Calculated properties

1. cubic SrMg (Pm-3m): DFT (r2SCAN) incompressibility 21 GPa
2. tetragonal LuNi2Ge2 (I4/mmm): DFT (r2SCAN) net spin moment 0.00 μB per atom